DFT results

Sr2PdO4 [Cmmm] by DFT-PBEsol => vt (polycrystal) 3.052 km/s, Debye temperature derived from elastic moduli 398.9 K
tetragonal Sc₂VPO₈ [I4̄m2] by PET-MAD-S 1.6 (machine-learned potential) => vt (polycrystal) 4.240 km/s, Debye temperature derived from elastic moduli 632.0 K
triclinic NaAgHgSiSeTe₃ [P1] by DFT-r2SCAN => vt (polycrystal) 1.231 km/s, Debye temperature derived from elastic moduli 130.8 K
orthorhombic LaInS₃ [Pnma] by DFT-PBEsol => vt (polycrystal) 2.248 km/s, Debye temperature derived from elastic moduli 264.8 K